According to ωB97M-V with measured sublimation enthalpies, the reaction Mo((CH3)3CN)2(N(CH3)2)2(g) + 5 chd(g) → Mo(s) + 5 cyclo[CH2CH2CH2CH2CHCH](g) + 2 CH3C(CH2)CH3(g) + 4 HCN(g) (chd: 1,3-cyclohexadiene) (remark: this method missed its lab check) has a ΔH_298K for the reaction of -0.43 eV. According to ωB97M(2) with measured sublimation enthalpies, the reaction Ru(PF3)5(g) + 5 (CH3)3CNH2(g) → Ru(s) + 5 CH3CCH(g) + 5 HCN(g) + 5 PH3(g) + 15 HF(g) (remark: the same calculation in ωB97M-V missed its lab check) has a ΔH_298K for the reaction of 33.48 eV. According to CCSD(T) with measured sublimation enthalpies, the reaction Ir(C2H4)2Cp(g) + 5/4 (CH3)3CNH2(g) → Ir(s) + 51/8 C2H4(g) + 5/4 HCN(g) has a ΔH_298K for the reaction of 4.51 eV.